Simulation summary

Calculations on Ag7 S2 Te2 (C2/m) with r2SCAN yield a R(450 nm) of 32 %, a R(550 nm) of 28 %, a R(633 nm) of 27 % and a R(650 nm) of 27 %.
Calculations on Al1 C2 V5 (Immm) with r2SCAN yield a R(450 nm) of 52 %, a R(550 nm) of 54 %, a R(633 nm) of 55 % and a R(650 nm) of 55 %.
Calculations on La5 S8 Y3 (R-3m) with r2SCAN yield a R(450 nm) of 27 %, a R(550 nm) of 40 %, a R(633 nm) of 68 % and a R(650 nm) of 71 %.
Calculations on B33 HfPt (Cmcm) with r2SCAN yield a R(450 nm) of 45 %, a R(550 nm) of 50 %, a R(633 nm) of 53 % and a R(650 nm) of 53 %.
Calculations on Cu6ZnSi (P-6m2) with r2SCAN yield a R(450 nm) of 49 %, a R(550 nm) of 61 %, a R(633 nm) of 76 % and a R(650 nm) of 78 %.
Calculations on Au2 Pd1 Sb2 Sn2 (C2/m) with r2SCAN yield a R(450 nm) of 71 %, a R(550 nm) of 70 %, a R(633 nm) of 69 % and a R(650 nm) of 69 %.
With r2SCAN, we obtain for Au2 Hf2 Mg1 (P4/mbm) a R(450 nm) of 53 %, a R(550 nm) of 53 %, a R(633 nm) of 59 % and a R(650 nm) of 59 %.
Calculations on C1 Sc1 Te1 Y1 (P-3m1) with r2SCAN yield a R(450 nm) of 30 %, a R(550 nm) of 37 %, a R(633 nm) of 38 % and a R(650 nm) of 38 %.
Calculations on In4 Pd1 Pt3 (R3) with r2SCAN yield a R(450 nm) of 54 %, a R(550 nm) of 59 %, a R(633 nm) of 62 % and a R(650 nm) of 62 %.
With r2SCAN, we obtain for Al3 Co2 Rh1 (P4/mmm) a R(450 nm) of 42 %, a R(550 nm) of 48 %, a R(633 nm) of 49 % and a R(650 nm) of 49 %.
Calculations on BaPdPt2Si2 (P-3m1) with r2SCAN yield a R(450 nm) of 37 %, a R(550 nm) of 57 %, a R(633 nm) of 59 % and a R(650 nm) of 60 %.
With r2SCAN, we obtain for N1 Ti6 (P-31m) a R(450 nm) of 54 %, a R(550 nm) of 57 %, a R(633 nm) of 55 % and a R(650 nm) of 55 %.
With r2SCAN, we obtain for As1 Ca1 Pd3 (Imma) a R(450 nm) of 52 %, a R(550 nm) of 53 %, a R(633 nm) of 56 % and a R(650 nm) of 57 %.
With r2SCAN+rVV10, we obtain for Ba1 F1 Sn1 Te2 (P4/nmm) a R(450 nm) of 50 %, a R(550 nm) of 43 %, a R(633 nm) of 39 % and a R(650 nm) of 40 %.
With r2SCAN, we obtain for Ir2NiGa (Fm-3m) a R(450 nm) of 57 %, a R(550 nm) of 57 %, a R(633 nm) of 59 % and a R(650 nm) of 58 %.
Calculations on B1 La1 Rh2 Zn2 (P4/mmm) with r2SCAN yield a R(450 nm) of 47 %, a R(550 nm) of 48 %, a R(633 nm) of 47 % and a R(650 nm) of 46 %.
Calculations on Ba1 In9 Ru2 (P6/mmm) with r2SCAN yield a R(450 nm) of 55 %, a R(550 nm) of 59 %, a R(633 nm) of 55 % and a R(650 nm) of 55 %.
With r2SCAN, we obtain for In4 Ti1 Zr5 (P4/mmm) a R(450 nm) of 45 %, a R(550 nm) of 51 %, a R(633 nm) of 49 % and a R(650 nm) of 49 %.
With r2SCAN, we obtain for In5 Rh6 Y1 (Cmmm) a R(450 nm) of 48 %, a R(550 nm) of 49 %, a R(633 nm) of 49 % and a R(650 nm) of 49 %.
With r2SCAN, we obtain for Cu1 Mg1 Rh1 (Imma) a R(450 nm) of 58 %, a R(550 nm) of 59 %, a R(633 nm) of 62 % and a R(650 nm) of 63 %.
Calculations on Fe2 Ni1 V1 (P4/mmm) with r2SCAN yield a R(450 nm) of 61 %, a R(550 nm) of 64 %, a R(633 nm) of 64 % and a R(650 nm) of 63 %.
With r2SCAN, we obtain for B4 Re1 Tb1 (Pbam) a R(450 nm) of 42 %, a R(550 nm) of 44 %, a R(633 nm) of 44 % and a R(650 nm) of 45 %.
Calculations on Pd6AgZn5 (Immm) with r2SCAN yield a R(450 nm) of 51 %, a R(550 nm) of 56 %, a R(633 nm) of 61 % and a R(650 nm) of 62 %.
With r2SCAN, we obtain for Zr2Au2Zn15 (R-3m) a R(450 nm) of 51 %, a R(550 nm) of 49 %, a R(633 nm) of 52 % and a R(650 nm) of 54 %.
Calculations on As1 Rh5 Zr2 (Pbam) with r2SCAN yield a R(450 nm) of 53 %, a R(550 nm) of 55 %, a R(633 nm) of 55 % and a R(650 nm) of 55 %.
With r2SCAN, we obtain for Bi2 Mg1 O9 Ra3 (P-3m1) a R(450 nm) of 14 %, a R(550 nm) of 14 %, a R(633 nm) of 15 % and a R(650 nm) of 15 %.
Calculations on Fe5 Mg1 (F-43m) with r2SCAN yield a R(450 nm) of 54 %, a R(550 nm) of 56 %, a R(633 nm) of 55 % and a R(650 nm) of 54 %.
Calculations on Ca2 Mg1 Pd2 (Immm) with r2SCAN yield a R(450 nm) of 48 %, a R(550 nm) of 52 %, a R(633 nm) of 65 % and a R(650 nm) of 66 %.
With r2SCAN, we obtain for B1 Ni6 Y2 (R-3m) a R(450 nm) of 51 %, a R(550 nm) of 57 %, a R(633 nm) of 58 % and a R(650 nm) of 57 %.
With r2SCAN, we obtain for La1 Pt4 Sn2 (I4/mcm) a R(450 nm) of 50 %, a R(550 nm) of 51 %, a R(633 nm) of 53 % and a R(650 nm) of 53 %.
Calculations on Ge2 Mg1 Ni1 (Cmcm) with r2SCAN yield a R(450 nm) of 55 %, a R(550 nm) of 56 %, a R(633 nm) of 59 % and a R(650 nm) of 60 %.
With r2SCAN, we obtain for Ag2 Ba1 Ge1 In1 (Imm2) a R(450 nm) of 54 %, a R(550 nm) of 53 %, a R(633 nm) of 48 % and a R(650 nm) of 48 %.